Calculated properties

| compound | symmetry | case | theory | remark | result |
|---|---|---|---|---|---|
| VNa₂KSe₄ | I4̄2m | (100) surface plane, 11.2 Å film | LAK | - | electron affinity 4.5 eV |
| KTlCl4 | I41/a | - | WC | - | ΔH_f -1.2 eV/atom |
| ZnBaSi | P6₃/mmc | - | BEEF-vdW | - | DOS near E_F (about ±0.2 eV) 0.283 states/eV per atom |
| ScSbO₄ | P2₁/c | (001) surface plane, 10.5 Å film | HISS | - | electron affinity 3.8 eV |
| CuLuSi | P6₃/mmc | (112̄0) surface plane, 8.1 Å film | PET-MAD-S 1.6 (machine-learned potential) | - | surface energy γ 1.8 J/m² |
| In₃AlW₄O₁₆ | P1̄ | - | r2SCAN meta-GGA | - | average volume per atom 12 Å3/atom |
| Mo₅Ti₃Ta | Cm | - | r2SCAN meta-GGA | - | ΔH_f -0.1 eV/atom |
| Al₂MgGeN₄ | Pm | S_N (next to 1 Al, 1 Ge and 2 Mg), 1 in 16 | r2SCANh | - | calculated maximum gap around the Fermi energy 1.436 eV; calculated HOMO-LUMO gap 0.908 eV; net spin magnetic moment per cell 1 μ_B; maximum spin magnetic moment on a single atom 0.146 μ_B |
| bandylite (H₄CuBO₄Cl) | - | neutral V_B, 44-atom cell | DFT (PBEsol) | - | net spin magnetic moment per cell 2.997 μ_B; maximum spin magnetic moment on a single atom 0.577 μ_B |
| Sc3UCo6Ge2 | P3m1 | - | r2SCAN+SOC | - | DOS near E_F (about ±0.4 eV) 0.985 states/eV per atom |
| PtHfS₂Se₂ | P3m1 | - | r2SCAN+D3(BJ) | - | calculated maximum gap around the Fermi energy 0.657 eV; calculated HOMO-LUMO gap 0.657 eV |
| InZn₂AgSc₄ | R3̄m | Al_Zn, 1 in 8 | DFT (PBEsol) | - | DOS near E_F (about ±0.4 eV) 0.858 states/eV per atom |
| Pd4Au3In2 | C2/m | neutral Au vacancy (next to 3 Au, 3 In and 6 Pd), 36-atom cell | HSE06 hybrid DFT | - | DOS near E_F (about ±0.4 eV) 0.287 states/eV per atom |
| Na2Li2ZrO4 | C2/m | - | DFT (PBEsol) | doubtful | harmonic mean of the directional hole effective masses 1.401 m0 |
| Rh₃ZrY₂ | P3̄m1 | (101̄0) surface plane, 16.3 Å film | MS-B86bl | - | work function φ 2.7 eV |
| Zr₂Hf₂S₅Se₃ | P3m1 | neutral V_S (site 2 of 5), 36-atom cell, from the pure elements | DFT (PBEsol) | doubtful: it includes the strain energy of another functional's geometry | E_form 3.8 eV |